Within PBEsol, an As substitutional on Sn (AsSn) (site 2 of 4) in La3Ru2Sn7 in No. 10 (1 out of 14) is found to have a substitution energy of -0.38 eV.
Within LDA, Si4C3Ge in No. 31 is found to have an electronic density of states near the Fermi level (within about 0.4 eV) of 0.121 states/eV per atom.
The (11-20) facet of MgLa2SnO6 in No. 148 (thickness t = 11.4 Å) was studied in HSE06, where its ⟨dNN⟩ equals 2.085 Å, its geometric slab thickness excluding atomic radii equals 10.62 Å and its shortest interatomic contact equals 1.983 Å.
An ultrathin sheet of AcSbOSe2 in No. 129 (number of layers: 1) was studied in HSE06+D3(BJ), where its valence band maximum below the vacuum level equals 5.27 eV.
Mo3VSe7Te in No. 156 was studied in rVV10, where its enthalpy of formation equals -0.54 eV/atom.
Within PBEsol, Hf2TiN2 in C2/m is found to have an electronic density of states near the Fermi level (within about 0.4 eV) of 0.453 states/eV per atom.
CsRbNa4Ag6P4 in P2/m was studied in r2SCAN, where its mh* (harmonic average over directions) equals 0.299 m₀ and its mixing enthalpy with respect to R-3m RbNa2Ag3P2 and R-3m CsNa2Ag3P2 equals 0.848 meV per atom.
A neutral Ca-on-Bi antisite (CaBi) in Ca4PtBiO in No. 107 (pure-element reservoirs, 35-atom supercell) was studied in HSE06 (remark: doubtful: it includes the strain energy of another functional's geometry), where its formation energy equals 4.61 eV.
Rb2MgMnF6 in P4/mmm was studied in r²SCAN+rVV10 (remark: not the ground state), where its maximum site-projected spin moment equals 4.391 μ_B.
Within PET-OMat-S (machine-learned potential), the (1 1 0) facet of B2PAs in No. 122 (thickness t = 6.6 Å) is found to have a surface energy of 1.67 J/m^2.
Within LDA, a neutral Fe-on-Rh antisite (FeRh) in Fe7Rh in No. 229 (Rh-rich limit, 32-atom supercell) (remark: doubtful: it includes the strain energy of another functional's geometry) is found to have a formation energy of 0.07 eV.
Within r²SCAN+rVV10, WPtAu in P4/nmm is found to have an electronic density of states near the Fermi level (within about 0.2 eV) of 0.413 states/eV per atom.
Within HSE06, the (10-10) facet of Sr6PtBi2 in No. 189 (thickness t = 15.2 Å) (remark: doubtful: it includes the strain energy of another functional's geometry) is found to have a surface energy of 0.40 J/m^2.
Within N12, a neutral W monovacancy (VW) (site 1 of 2) in WMo in No. 129 (32 atoms/cell) is found to have an electronic density of states near the Fermi level (within about 0.4 eV) of 0.566 states/eV per atom.
Within HSE06, Nb substituting for Ti (6-fold site) in Ti2Ni in Fd-3m (1 in 16) is found to have a substitution energy of 0.85 eV.
Within rMS-RPBEl, a thin film exposing the (110) face of In2Te (approximately 12 Å thick, with Tl on the outermost In sites) is found to have an electronic density of states near the Fermi level (within about 0.2 eV) of 0.351 states/eV per atom.
Within r2SCAN, a neutral O interstitial defect (O_i) in MoAl2 in No. 63 (36 atoms/cell) is found to have an electronic density of states near the Fermi level (within about 0.4 eV) of 0.304 states/eV per atom.
Within PBEsol, a neutral O self-interstitial (O_i) in VTiTaO6 in No. 102 (36 atoms/cell) is found to have a net μ_spin per cell of 6 μ_B and a maximum site-projected spin moment of 1.002 μ_B.
Within HSE06, Sb substituting for Te (site 2 of 3) in a sheet of Hf2TaS3Te3 (1 in 9) is found to have an electron work function of 4.69 eV.
Within SG4, La2Au4ZnGa3 in No. 21 is found to have an electronic density of states near the Fermi level (within about 0.4 eV) of 0.568 states/eV per atom.
Within HSE06, Li4Si2TeSe4S in No. 8 is found to have an enthalpy of formation of -0.95 eV/atom.
Within WC, Mg4In3 in P63/m is found to have an electronic density of states near the Fermi level (within about 0.4 eV) of 0.406 states/eV per atom.
Within HSE06, a Te substitutional on Cl (TeCl) in KO2Cl in No. 63 (1 out of 8) is found to have a calculated largest energy gap near the Fermi level of 1.820 eV, a calculated highest occupied to lowest unoccupied eigenvalue gap of 1.820 eV and a net μ_spin per cell of 1 μ_B.
Within PBEsol, HfZrIr3W in No. 160 is found to have a vt (polycrystal) of 2.687 km s⁻¹ and a Debye temperature (elastic) of 349.0 K.